Ge3 Nd6 S14 (P3) by HSE06 (remark: 4f levels left out) -> calculated minimum direct energy gap 2.06 eV, calculated E_g^SOC 1.76 eV